Simulation summary

Calculations on a single Mo adatom on two layers of pseudomorphic Ir on Ru(0001) with r2SCAN+rVV10 (remark: the program warned about an electronic state; the added element's arrangement is assumed) yield a closest Ir separation at the diffusion saddle point (lowest-barrier hop) of 2.28 angstrom, a transition-state height above the clean surface's topmost atom, for the lowest-barrier hop of 1.76 angstrom, a Bader charge at the saddle point for the most favorable hop of 0.83 e and an abs(μ_spin) on the adatom (Hirshfeld, easiest-hop saddle) of 0.00 Bohr magnetons.
With vdW-DF2, we obtain for HF/F-terminated TiN(111), the F filling every site of the would-be next N layer (adsorbed without dissociation, 1.08/nm²) (remark: not checked against measurements; an idealized termination) a binding energy to the surface (negative if bound) of -0.15 eV.
With r2SCAN+rVV10, we obtain for Zn-doped polar orthorhombic ZrO2 (Pca2₁) with Zn on 6.25% of cation sites and charge-compensating vacancies on 3.12% of O sites (stress-free, one Zr30Zn2O62 SQS, homogeneous ferroelectric reversal along the tetragonal-mediated path) a volume per cation at the transition state of 33.70 Å^3 and a calculated band gap (at the transition state) of 4.03 eV.
Calculations on a Zn atom (bonded to 4 O; 3.98 Å from the defect) at an O vacancy (charge 0; the missing O was bonded to 1 In and 3 Zn; nearest metals In at 1.7 Å, Zn at 1.8 Å, Zn at 1.9 Å, Zn at 2.3 Å and Zn at 3.4 Å) in amorphous In-Zn oxide (In:Zn = 1:3) with LAK on r2SCAN geometries (remark: such values missed their lab check; a learned potential made the glass) yield a ⁶⁷Zn quadrupole coupling C_Q (eQV_zz/h) of 12.5 MHz.
Calculations on gaseous ZnEt(NEtMe) (name: ethyl(ethylmethylamido)zinc) with r2SCAN-D4//ωB97X-D3(BJ) (remark: not checked against measurements) yield an IP_vert of 7.20 eV and an AIE of 7.00 eV.
With r2SCAN+rVV10, we obtain for a surface Cu atom (bonded to 9 Cu, and to Zr of the adsorbate; 0.3 Å below the adsorbate-free surface's top heavy atom) beside intact adsorbed ZrI4 on adsorbate-free Cu(111) (at a coverage of 1.14/nm²) a shortest Cu-Cu bond distance of 2.36 angstrom, a longest Cu–Cu bond of 2.54 angstrom and a r(Cu_surf–Zr_ads) of 2.40 angstrom.
Calculations on one CO molecule in SiO2 glass (at the limiting constriction of one model cell, a ring with 8 Si and 8 O, centered 2.08 Å from the closest atom of the gas-free glass, tightest contact O–O at 2.57 Å) with PBE0-D3(BJ) on r2SCAN+rVV10 geometries (remark: not checked against measurements; a learned potential made the glass) yield a percolation barrier for permeation through the glass, measured from the free gas of 0.86 eV and a migration barrier from the lowest-energy site to the highest saddle point on the most favorable path through the glass of 1.23 eV.
With rev-vdW-DF2, we obtain for the reaction Ti(CH3CH(CH2)CH3)F3* + H* → TiF3* + CH3CH(CH3)CH3* on Al-terminated γ-TiAl(110) (remark: this method missed its lab check; a much lower path may exist) an E_a relative to separately adsorbed reactants of 1.24 eV.
With scalar-relativistic PBE0, we obtain for an isolated pair of neutral I and Tl atoms (lowest electronic state found, relative to the separate atoms) (remark: not checked against measurements) a pair potential V(r) at r = 0.9 Å of 586.6 eV, a pair potential V(r) at r = 1 Å of 372.1 eV and a pair potential V(r) at r = 1.1 Å of 238.0 eV.
Calculations on a Si dangling bond (backed by three Si) (charge 0; spin moment 1 μB; 0.6 Å into the Si from the interface; nearest its centre are Si at 0.0 Å, Si at 2.3 Å and Si at 2.3 Å) in a stack of Al2O3 on Si(001) with PBEsol on HSE06 geometries (remark: atoms' shifts narrowly missed their lab check; one small model of the interface) yield a change in Si 2p binding energy on introducing the defect (initial-state model, 2-atom average at 3.9 Å from the defect centre) of 0.01 eV, a change in Si 2p binding energy on introducing the defect (initial-state model, 3-atom average at 4.1 Å from the defect centre) of 0.00 eV, an initial-state O 1s BE with the defect minus that without it, for one atom 4.1 Å from the defect center of 0.01 eV, an initial-state O 1s BE with the defect minus that without it, for one atom 4.3 Å from the defect center of 0.00 eV and an initial-state O 1s BE with the defect minus that without it, for one atom 4.4 Å from the defect center of 0.00 eV.
With ωB97M-V//ωB97X-D3(BJ), we obtain for gaseous SbMe2(NCO) (name: (isocyanato)dimethylantimony) an rms radius of the orbital vacated by ionization without geometry relaxation of 2.1 angstrom.
Calculations on the gas-phase ion-pair formation e⁻ + SnMe(vinyl) → Sn(vinyl)⁺ + CH3⁻ + e⁻ with PBE0-D3(BJ)//ωB97X-D3(BJ) (remark: not checked against measurements) yield a thermochemical threshold E_th(0 K) of 9.14 eV.
Calculations on the reaction W(OH)* → WO* + H* on W(110) with harmonic transition-state theory on rev-vdW-DF2 (remark: this method missed its lab check on barriers) yield a log10(k_f/s⁻¹) at 200 °C of 3.7, a log10(k_f/s⁻¹) at 300 °C of 5.2, a log10(k_f/s⁻¹) at 400 °C of 6.2 and a log10(k_rev/s⁻¹) at 300 °C, per site at unit coverages of 0.4.
Calculations on As on B's site in BN [F-43m] (charge +1, 1 unpaired electron, no free-carrier scattering, 1e20 defects/cm³) with HSE06 (partly with r2SCAN force constants) + T-matrix and Boltzmann transport (remark: the same calculation in r2SCAN missed its lab check on dopants that give free carriers; leaves out scattering by the defect's spin or reorientation; from a small supercell, whose images affect the defect strongly) yield a κ_L (300 K, defect mass perturbation only) of 376 W/mK.
With DD-PBE0 on HSE06 geometries, we obtain for an arsenic atom occupying a zirconium lattice site (AsZr) in monoclinic O2Zr [P2_1/c] (spin-1/2 center with charge 0 and roughly C1 symmetry) (remark: this charge is never the stable one) a net spin magnetization summed over all As sites of 0.35 electrons, a net spin magnetization summed over all O sites of 0.63 electrons and a net spin magnetization summed over all Zr sites of 0.02 electrons.
Calculations on an O atom (bonded to 3 Ga; to 4 Ga without the defect; 2.88 Å from the defect) at an O vacancy holding one H (charge -1; as H on metal; the missing O was bonded to 2 Ga and 2 Zn; nearest metals Ga at 1.4 Å, Ga at 1.7 Å, Ga at 2.1 Å, Ga at 3.0 Å and Ga at 3.6 Å) in a-Ga-Zn-O (cation ratio Ga:Zn = 5:1) with LAK on r2SCAN geometries (remark: such values missed their lab check; a learned potential made the glass; metals trap two of the electrons, and in HSE06 such forms are almost never as stable as charge +1) yield a ¹⁷O NMR quadrupolar coupling parameter C_Q of 4.38 MHz.